Simulation summary

Within r²SCAN, orthorhombic Cu$_2$PdLa (Cmcm) is found to have a ρλ along the worst axis of 30.8 ×10⁻¹⁶ Ω m².
tetragonal Al$_4$CuPt$_3$Ca$_2$ (P$\bar{4}$m2) was studied in r²SCAN, where its ρλ along the worst axis equals 27.9 ×10⁻¹⁶ Ω m².
Within r²SCAN, tetragonal MnNbTa$_2$ (P4/mmm) is found to have a ρλ along the worst axis of 11.3 ×10⁻¹⁶ Ω m².
tetragonal Pr$_3$Si$_2$ (P4/mbm) was studied in r²SCAN, where its ρλ along the worst axis equals 33.1 ×10⁻¹⁶ Ω m² and its degree of transport spin polarisation equals 34 %.